orthorhombic SrCuYS3 (Cmcm) by PBEsol => static k value 15.2
zircon-type ZrSiO4, +4.5% (110) biaxial strain by r2SCAN+D3(BJ) => static k value 14.8 [observed: unstrained ZrSiO4 (zircon, I41/amd): static permittivity 12 (293 K)]
scheelite-type scandium vanadate, -0.75% (001) biaxial strain by r2SCAN => static k value 20.9
tetragonal ordered ZnSe0.4Te0.6 (I-4m2) by PBEsol (remark: doubtful) => static k value 11.3
monoclinic KLiTl2O2 (Cm) by r2SCAN => static k value 9.9
LiNbS3 (R3c) by r2SCAN (remark: doubtful) => static k value 49.0
monoclinic YScIn2N4 (P2/m) by PBEsol => static k value 47.7
tetragonal SnCd3Te4 (I-42m) by PBEsol => static k value 14.0
orthorhombic MgZnGeO4 (Imma) by r2SCAN => static k value 10.0
monoclinic ScInAl2N4 (P2/m) by PBEsol => static k value 32.4
ilmenite-type ZnSnO3 (R-3), +3% biaxial strain in the (0001) plane, other dimensions held by r2SCAN => static k value 18.1
rhombohedral lanthanum gallate by r2SCAN => static k value 30.7 [observed: LaGaO3 (distorted perovskite, Pnma): static permittivity 25]
orthorhombic Ca2ZrO4 (Pbam) by PBEsol => static k value 19.4
RbAg2AuS2 (C2/m), +1.6% biaxial strain in the (010) plane, other dimensions held by r2SCAN => static k value 8.2
monoclinic magnesium tin nitride (MgSnN2) (Cm), lattice parameters set to MgGeN2 values by r2SCAN => static k value 8.6
BaB2HfO6 (R-3) by r2SCAN => static k value 12.8
Cd3S2Se (Cmc21) by r2SCAN => static k value 9.3
In2Ga2AlP5 (Imm2) by PBEsol => static k value 12.8
Cd2Sc3InO8 (R-3m), -1.2% biaxial strain in the (0001) plane by r2SCAN => static k value 13.4
Cs2MgPbTe4 (I-42m) by PBEsol (remark: doubtful) => static k value 12.4
monoclinic SrH2PbO2BrCl (Cm), ε_[100] = +2%, uniaxial by PBEsol => static k value 13.9
tetragonal RbKLi2Se2 (P4mm), under biaxial strain of +3% in the (110) plane, other dimensions fixed by LDA => static k value 9.1
monoclinic PbCO2Cl (C2/m), -1% (010) biaxial strain by PBEsol => static k value 28.8
BeSe (P42/mnm) by PBEsol => static k value 7.6
trigonal AcScTeO6 (P312) by PBEsol+D3(BJ) => static k value 14.1
monoclinic RbNa2Sc3S6 (Cm) by PBEsol => static k value 16.8
triclinic Ga2Si2S3O3 (P1), lattice parameters set to Al2Si2S3O3 values by PBEsol => static k value 12.8
Sb3AsN4O4 (P1) by PBEsol => static k value 8.2
tetragonal Sc2GaAlN4 (I-4) by PBEsol => static k value 11.7
BiTaO4 (Cmc21) by PBEsol => static k value 109.6 [observed: BiTaO4 (phase not stated): static permittivity 43.5 (ceramic, at microwave frequency)]
trigonal SrMg2P2O8 (P-3) by r2SCAN+D4 => static k value 7.3
Ca5B3O9F (Cm), at 2 GPa by r2SCAN => static k value 10.8